Formula & Space group & Case & Method & Remark & Voronoi spin population of the atom [electrons] \\
\hline
c-Si & - & $\mathrm{Se_{Si}}$–$\mathrm{V_{Si}}$ pair, charge -1, spin 1/2, about Cs symmetry, nucleus: Si with 4 Si at 2.37 to 2.43 Å, 2.43 Å from the atom with the most spin, mean of 2 alike & PBEsol on HSE06 geometries & not a gapped ground state in this method; sensitive to the k-mesh & 0.038 \\
4H-SiC & P63mc & vacancy of C, 4H polytype, charge +1, spin 1/2, on the quasi-cubic site of C, about Cs symmetry, nucleus: Si with 4 C at 1.88 to 1.89 Å, 5.1 Å from the atom with the most spin & PBEsol on HSE06 geometries & - & 0.007 \\
monoclinic HfO2 & P21/c & Ni on Hf's site, charge +2, spin 1, about C1 symmetry, nucleus: O with 3 Hf at 2.02 to 2.18 Å, 2.76 Å from the atom with the most spin & r2SCAN on HSE06 geometries & a lower, rearranged state exists & 0.069 \\